At the optB88-vdW//rev-vdW-DF2 level, Rh(EtCp)(CO)2 adsorbed on Rh(111) precovered with 7.6 CO per nm² (lateral cell area: 1.57 nm²) (remark: the same calculation in rev-vdW-DF2 missed its lab check on clean surfaces; it may split as it lands) shows a change in E_ads with respect to the pristine surface (positive = less strongly bound) of 0.35 eV. According to optB88-vdW//rev-vdW-DF2, Co(Me-amd)2 adsorbed on Co/Si-terminated CoSi(100) precovered with 14.1 Si per nm² (1.56 nm² cell, Me-amd: N,N'-dimethylacetamidinate) (remark: the same calculation in rev-vdW-DF2 missed its lab check on clean surfaces; the surface itself rearranges; the clean surface was searched harder than the layer) has a change in E_ads with respect to the pristine surface (positive = less strongly bound) of 0.71 eV.